DFT results

We ran PBEsol on the (010) surface of AgGa2Al3 (space group C2/m) (8.7 Å film) and found that its E_surf is 0.87 J/m2.
We ran r2SCAN on a tetragonal barium molybdenum oxide Ba2MoO4(001) slab (space group I4/mmm) (6.7 Å film) and found that its E_surf is 0.51 J/m2.